Calculated properties

isolated molybdenum adatom on an unsupported 2H-WS2 monolayer; HSE06; equilibrium charge state at midgap: 1 e; maximum stable charge state: 1 e; lower end of the range of stable charges: 0.00 e